Calculated properties

Ga$_2$TaNbO$_8$ (Cm) / r²SCAN / static dielectric constant ε$_0$: 14.2
Ca$_2$SnGeSe$_4$ (P2/m), -2.25% equibiaxial strain in (001), other strain components zero / AK13 / mean electronic dielectric constant ε$_∞$: 8.496 / directionally averaged long-wavelength refractive index: 2.915